DFT results

Compound, Space group, System, Theory, Remark, Result
Ge2Ni2RhSc3Si, #38, -, MS0, doubtful: it includes the strain energy of another functional's geometry, formation energy per atom -0.89 eV/atom
B15Mg4Ni, #8, near configuration, r²SCAN+rVV10, doubtful: the reference from which the result counts may be unsound, pair binding energy (negative = bound) -0.982 eV